| formula | space group | case | theory | remark | result |
|---|---|---|---|---|---|
| hydroxylated monoclinic HfO2(001) surface (7.6 bridging OH/nm²) | - | F atom (in ClF2; bonded to Cl, and to Hf of the surface) of reacted ClF3 (split into ClF2 (on Hf and O) and F (on Hf)), coverage 0.95 per nm² | r2SCAN ΔSCF on r2SCAN+rVV10 geometries | its lab check passed, but had no case like this; other products may be lower | BE(F 1s) relative to E_vac of the surface prior to adsorption (single-line experimental calibration) 690.16 eV |
| zinc oxide (ZnO) | - | Li-for-Zn substitution paired with a Na-for-Zn substitution, charge -1, spin 1/2, about C1 symmetry | PBEsol on HSE06 geometries | - | total spin population on the Li atoms 0.00 electrons; total spin population on the Na atoms 0.01 electrons; total spin population on the O atoms 0.86 electrons; total spin population on the Zn atoms 0.13 electrons |
| Ni2Al3 | P-3m1, No. 164 | Fe-for-Al substitution, the lowest of the inequivalent sites, rich limits set by the pure elements or spontaneous vacancies, ignoring other compounds | PBEsol on r2SCAN geometries | not checked against measurements | solution energy of Fe under Ni-rich conditions, relative to bulk Fe 0.85 eV; solution energy of Fe under Al-rich conditions, relative to bulk Fe 1.88 eV |
| unfunctionalized NiAl(110) | - | ordered monolayer of the thiol C6H5F9S (R-SH → RS* + ½ H2, R = 1H,1H,2H,2H-perfluorohexyl), 2.47 molecules per nm², 2 per cell | r2SCAN+rVV10 on rev-vdW-DF2 geometries | this kind of calculation missed its lab check; such changes were mostly too negative | work function shift ΔΦ on coating -0.17 eV |
| a-In-Ga-O (cation ratio In:Ga = 2:1) | - | O atom (neighbours Ga at 1.89 Å (which has 5 O), In at 2.11 Å (5 O), In at 2.27 Å (6 O), In at 2.40 Å (6 O)), defect-free, quenched sample 8, 1 eV broadening, energy scale calibrated to ZnO's measured peak | r2SCAN with a full core hole | such values missed their lab check; a learned potential made the glass | O K-edge absorption onset at a cross section of 0.25 Mb 531.91 eV; spectral centroid Ec of the oxygen K-edge absorption in the range 528 to 548 eV 538.50 eV; 1st peak energy in O K-XANES (of 3 peaks) 534.8 eV; position of the 2nd of 3 oxygen K-edge absorption peaks 536.9 eV; energy of the 3rd of 3 peaks in the O K-edge XAS spectrum 538.8 eV |
| adsorbate-free Rh(111) | - | band of the C-H stretch of CH3 bonded to N (the lower in wavenumber of 2 such; 2 modes per cell) at the reacting site after the step SiMe3(NMe2) → SiMe3* + NMe2*, 1.0 nm² cell | r2SCAN+rVV10 | such values missed their lab check in r2SCAN+rVV10; the product may have lower forms | harmonic vibrational frequency of the band's lowest mode 2830 cm-1; maximum harmonic wavenumber among the band's modes 2839 cm-1 |
| germanium nitride (Ge3N4) | P63/m, No. 176 | β-Si3N4-type structure, in shear on (01-10) along [0001], other stresses relaxed | r²SCAN | - | Cauchy shear stress τ under 21% shear deformation 12.8 GPa; Cauchy shear stress τ under 22.8% shear deformation 12.3 GPa |
| Ni-site Ga in amorphous Ni50Zr50 | - | mean over sites | RPBE on r2SCAN geometries | the same calculation in r2SCAN missed its lab check; a learned potential made the glass; only 2 sites gave a value; sites were chosen for an easy hop of the host's atom | vacancy-assisted diffusion activation energy measured from the Ni self-diffusion value (difference of migration barriers, less the binding to the vacancy) -0.06 eV |
| H/Si(111) | - | reaction GeH3SiH3(g) + H* → SiH3* + GeH4(g) (exchange with a surface group; the molecule's Si atom gives one of its own H atoms to the leaving group, and takes the surface's) at a surface Si atom, 1.15 nm² cell | transition-state theory on HSE06-D3(BJ)//r2SCAN+rVV10 with a ωB97M-V cluster correction | not checked against measurements | log10(kf/s⁻¹) at 800 °C starting from the adsorbed pre-reaction complex 3.4 |
| amorphous In-Ga-Zn oxide (In:Ga:Zn = 1:4:1) | - | O atom (bonded to 1 In, 1 Ga and 1 Zn; 3.82 Å from the defect) at interstitial H (charge +1; as a hydroxyl; nearest metals Ga at 2.4 Å, In at 2.7 Å, Ga at 3.0 Å, Zn at 3.1 Å and Ga at 3.4 Å) | r²SCAN | such values missed their lab check; a learned potential made the glass | nuclear quadrupole coupling constant C_Q of ¹⁷O 4.59 MHz; asymmetry parameter η of the electric field gradient tensor 0.32 |
| a-Ga-Zn-O (cation ratio Ga:Zn = 1:2) | - | O atom (bonded to 1 Ga and 3 Zn; 2.83 Å from the defect) at interstitial H (charge -1; as H on metal; nearest metals Zn at 1.6 Å, Zn at 1.6 Å, Ga at 3.0 Å, Zn at 3.5 Å and Zn at 3.6 Å) | HSE06 on r2SCAN geometries | such values missed their lab check; a learned potential made the glass; usually not the lowest form at this charge; includes a lasting rearrangement of the glass | nuclear quadrupole coupling constant C_Q of ¹⁷O 3.09 MHz |
| single Pb atom adsorbed on Cu(111) | - | - | r2SCAN+rVV10 | - | shortest distance to an Cu atom at the most stable adsorption site 2.67 angstrom; adsorption height at the most stable site, measured from the clean surface's topmost atom 2.19 angstrom; Bader partial charge at the energetically preferred site 0.40 e; adatom local spin magnetic moment, magnitude, by Hirshfeld analysis at the energetically most favorable site 0.00 μ_B; relative energy of the hcp site with respect to the fcc site 0.034 eV |